Simulation summary

Cr₄C₃ (#65) | DFT-r2SCAN | net spin moment 0.00 μ_B/atom
Hf₃Ge₂As₄ (#62), (110) surface | r²SCAN+rVV10 | E_vac − E_F 4.27 eV
Cr₆CsTe₈ (#147) | DFT-r2SCAN | net spin moment 1.40 μ_B/atom
Ta₂₄BeBa₅O₆₆ (#1) | DFT-r2SCAN | volume 13.4 Å³/atom
dibarium germanate (Ba₂GeO₄) (#12) | DFT-HSE06 | computed energy band gap 5.50 eV
Hg₃₂Be₆GeTcSe₄₀ (#81) | r²SCAN+rVV10 | net spin moment 0.00 μ_B/atom
Al2Te2S (C2221) | r²SCAN+rVV10 | formation energy per atom -0.73 eV/atom
stannite HgCu₂SiTe₄ (#121), (102) surface | DFT-r2SCAN | specific surface energy 0.35 J/m2
ZnCoP2S6 (P21), (031) surface | r²SCAN+rVV10 | specific surface energy 0.34 J/m2
BeCs₂SiTe₂Se₂ (#5) | DFT-r2SCAN | volume 36.7 Å³/atom
Ru₂AcGe₂ (#70) | DFT-r2SCAN | net spin moment 0.00 μ_B/atom
A15 BiNb₃ | DFT-r2SCAN | net spin moment 0.00 μ_B/atom
Ti4MoB2HTe (P4/mbm) | DFT-r2SCAN | incompressibility 164 GPa
ZnHg₃S₄ (#121), (102) surface | DFT-r2SCAN | specific surface energy 0.31 J/m2
AgSr₅As₃ (#193) | DFT-HSE06 | computed smallest valence-to-conduction band separation at the same k-point 0.47 eV | computed band gap in the presence of spin-orbit coupling 0.46 eV | density 4.70 g/cm³ | energy relative to competing phases 83 meV atom⁻¹
W₆Th₂BaSi₆C₃ (#65) | DFT-r2SCAN | volume 16.4 Å³/atom
CuLa₂LiO₂Se₂ (#129) | DFT-r2SCAN | volume 18.6 Å³/atom
InScAuAgO₄ (#11) | DFT-HSE06 | computed energy band gap 1.84 eV
Al₃CoO₆ (#148) | DFT-r2SCAN | density 4.60 g/cm³ | energy relative to competing phases 26 meV atom⁻¹ | E_coh 6.04 eV/atom
Pt₈V (#139) | DFT-r2SCAN | density 19.85 g/cm³ | energy relative to competing phases -31 meV atom⁻¹ | E_coh 5.86 eV/atom | total density of states (TDOS) at E_F 1.05 per eV per atom
FeCr₇Ti₂As₆S₂ (#2) | DFT-PBEsol (remark: the magnetic order is undecided) | highest magnetic moment on any atom 1.45 Bohr magnetons | saturation magnetisation μ_0M_s 0.08 T | abs(P(E_F)) 11 % | energy of the lowest non-ferromagnetic order relative to the ferromagnetic state 1 meV per magnetic atom
Bi11Te10Se4Cl6 (R-3m) | r²SCAN+rVV10 | incompressibility 25 GPa
Cd₃MgTe₄ (#121) | G0W0 with spin-orbit coupling | computed energy band gap 2.09 eV
GaAl7N8 (Cm) | DFT-HSE06 | computed energy band gap 5.24 eV